{"compound": "hydrolysis of the Ga–As bond in the GaAs cluster model Ga(OH)2(H2O)-AsH2 by H2O in aqueous solution", "system": "6 further explicit waters, in pure water, hydrolysis", "method": "ωB97M-V/SMD//B3LYP-D4", "remark": "this method missed its lab check; the metal has fewer neighbors than in many solids, so may react far more easily than its film; the metal may hold too few waters; ωB97M-V's barriers on metals are below measured ones", "gas-phase electronic part of the Gibbs energy barrier at 25 °C [kJ/mol]": 116.9, "continuum solvation part of the Gibbs energy barrier at 25 °C [kJ/mol]": -25.3, "zero-point part of the Gibbs energy barrier at 25 °C [kJ/mol]": -14.9, "thermal enthalpy part of the Gibbs energy barrier at 25 °C [kJ/mol]": -0.7, "entropic (-TΔS) part of the Gibbs energy barrier at 25 °C [kJ/mol]": 2.5}
{"compound": "bare W(110)", "system": "reaction HfCp(NMe2)3 → Hf(C5H5)(NMe2)2* + NMe2* (HfCp(NMe2)3 = (cyclopentadienyl)tris(dimethylamido)hafnium) at a full inhibitor layer of isopropanol (bound by iPrOH → C3H7O* + ½ H2; 4.0 per nm²), less one molecule per cell,, 1.48 nm² cell", "method": "r²SCAN+rVV10", "remark": "an unconfirmed saddle; the inhibitors move aside, over an unknown barrier", "Bader charge of the reacting W atom at the transition state [e]": 0.28, "Bader charge of the reacting Hf atom at the transition state [e]": 2.23, "Bader charge of the reacting N atom at the transition state [e]": -1.17}
{"compound": "W_Ga-H complex near the a-SiO2/a-InGaZnO4 interface", "system": "6.1 Å into the amorphous InGaZnO4 from interface 1", "method": "r2SCAN meta-GGA", "remark": "one site in one model; includes a wider rearrangement of the stack; not checked against measurements", "binding energy (positive if bound) relative to a free H atom (charge +2 before and after) [eV]": 2.47}
{"compound": "loss of N(CH3)3 from surface-bound AlH3(N(CH3)3), giving AlH3* + N(CH3)3*, on Al/Rh-terminated RhAl(110)", "method": "optB88-vdW//rev-vdW-DF2", "remark": "this method puts whole depositions too far uphill", "reaction energy (each species adsorbed separately) [eV]": 0.31}
{"compound": "180° domain wall on the (110) plane of Pca2_1 Hf0.5Zr0.5O2", "system": "with the tetragonal pattern reversed and the polar layers shifted by half a cell, cations ordered in planes that alternate along c", "method": "HSE06 on r²SCAN+rVV10 geometries", "remark": "not checked against measurements; the cell's two walls differ", "wall energy [mJ/m²]": 738.9, "barrier for the whole wall to move one step (with oxygen staying in its cation tetrahedron) [mJ/m²]": 136.6}
{"compound": "amorphous SiO2 surface with an OH density of 4.1 nm⁻²", "system": "bis(cyclopentadienyl)cobalt adsorbed on a full inhibitor layer of bis(dimethylamino)dimethylsilane (bound by SiMe2(NMe2)2 + H* → SiC4H12N* + C2H7N; 2.1 per nm²), less one molecule per cell,, 1.45 nm² cell", "method": "transition-state theory on HSE06-D3(BJ)//r²SCAN+rVV10", "remark": "not checked against measurements; one patch of a glass that a learned potential made; the reference layer relaxed to a lower form; the slab has a lower form; with estimated vibrations", "Arrhenius activation energy of molecular desorption (250 °C) [eV]": 0.64, "log10 of the rate constant of molecular desorption in s⁻¹ (150 °C)": 8.5, "log10 of the rate constant of molecular desorption in s⁻¹ (250 °C)": 10.0, "log10 of the rate constant of molecular desorption in s⁻¹ (350 °C)": 11.0}
{"compound": "reaction ZrClBr3(g) + e⁻ → ZrClBr2⁺(g) + Br(g) + 2e⁻", "method": "r²SCAN-D4//ωB97X-D3(BJ)", "remark": "not checked against measurements", "thermochemical threshold energy at 0 K [eV]": 11.93}
{"compound": "amorphous indium gallium zinc oxide with an atomic ratio of In:Ga:Zn = 1:2:1", "system": "Ga atom (neighbours O at 1.86, 1.94, 1.97 and 2.14 Å; H at 1.61 Å; nearest metal Ga at 2.94 Å; 1.61 Å from the defect) at an O vacancy holding one H (charge +1; as H on metal; the missing O was bonded to 3 Ga; nearest metals Ga at 1.9 Å, Ga at 2.3 Å, Ga at 2.3 Å, Zn at 2.5 Å and Ga at 3.4 Å)", "method": "r2SCAN meta-GGA", "remark": "such values missed their lab check; a learned potential made the glass; the sign means little, as η is near 1", "quadrupole coupling C_Q of ⁷¹Ga [MHz]": 14.7, "field-gradient asymmetry η": 0.99}
{"compound": "surface reaction AlH3I(ads) + TiI3(ads) → TiHI3(ads) + AlH2I(ads) on Al-terminated Al3Ti(110)", "method": "r²SCAN+rVV10//rev-vdW-DF2", "remark": "this method puts whole depositions too far uphill", "reaction energy (each species adsorbed separately) [eV]": -0.30}
{"compound": "silicon", "system": "substitutional arsenic atom neighboring a substitutional carbon atom, in its lowest form at each charge", "method": "DD-r²SCAN", "remark": "the pair may not be bound", "transition level above valence band (0/-1) [eV]": 0.87, "pressure coefficient of the transition level's height above the valence band (0/-1) [meV/GPa]": -4, "pressure coefficient of the transition level's depth below the conduction band (0/-1) [meV/GPa]": -13}
{"compound": "splitting of adsorbed CO into adsorbed carbon and oxygen atoms on the molybdenum (110) surface already carrying 8.9 carbon atoms per square nanometer", "system": "1.12 nm² cell", "method": "r²SCAN+rVV10//rev-vdW-DF2", "remark": "the same calculation in rev-vdW-DF2 missed its lab check on clean surfaces' barriers; the surface itself rearranges; the layer rearranges into a higher form than its reference, and a lower one may exist; the layer has a lower arrangement that the search missed; may include a further rebuilding of the surface", "activation barrier from the adsorbed reactant [eV]": 0.80, "reverse activation barrier from the separately adsorbed products [eV]": 2.58}
{"compound": "copper", "space_group": "Fm-3m, cubic", "system": "intrinsic SF on (111), under 3% tensile strain along the plane's normal, counting the work against that constant stress", "method": "PBEsol on r²SCAN geometries", "remark": "not checked against measurements", "fault energy [mJ/m²]": 37.6}
{"compound": "(Zn, Sn)-codoped w-GaN with Zn on 8.33% and Sn on 8.33% of cation sites", "system": "stress-free, one quasi-random Ga40Zn4Sn4N48 cell", "method": "r²SCAN+rVV10", "volume per cation site [Å³]": 23.30, "c/a ratio": 1.626, "mean internal parameter u": 0.3776}
{"compound": "free-standing ZrO2 slab (parent phase: tetragonal P42/nmc, orientation: (110), cation layers: 6)", "system": "indexed on a 3.6 × 3.6 × 5.2 Å cell, with 1 H2O taken up on each face per 26 Å² cell", "method": "r²SCAN+rVV10", "remark": "not checked against measurements; it may have no barrier to the lower form; sensitive to the arrangement of H; only metastable", "effective coordination number in cation layer 1 (counted from the face with the higher vacuum level)": 6.2, "effective coordination number in cation layer 2 (counted from the face with the higher vacuum level)": 6.8, "effective coordination number in cation layer 3 (counted from the face with the higher vacuum level)": 6.5, "effective coordination number in cation layer 4 (counted from the face with the higher vacuum level)": 6.7, "effective coordination number in cation layer 5 (counted from the face with the higher vacuum level)": 6.5, "effective coordination number in cation layer 6 (counted from the face with the higher vacuum level)": 6.3}
{"compound": "nitrogen substituting for oxygen in amorphous indium gallium zinc oxide (In:Ga:Zn = 2:1:2)", "system": "charge +1, as N bonded to an O, with O bonded to Zn at 1.99 Å, In at 2.17 Å, and N bonded to Zn at 2.06 Å, In at 2.21 Å, In at 2.24 Å", "method": "r2SCAN meta-GGA", "remark": "a learned potential made the glass", "O-N bond length [Å]": 1.526, "highest harmonic wavenumber of the defect's atoms, with the host held [cm-1]": 739, "Bader charge of that O [e]": -0.89, "Bader charge of that N [e]": -0.85}
{"compound": "unsupported (011) nanosheet comprising 8 cationic layers of m-HfO2 (P21/c)", "system": "with 1 NH3 taken up on each face per 37 Å² cell", "method": "r²SCAN+rVV10", "remark": "the same calculation in HSE06 missed its lab check; sensitive to the arrangement of H; the k-mesh can miss a band edge", "ionisation energy (from the bulk band edge, mean of both faces) [eV]": 6.16}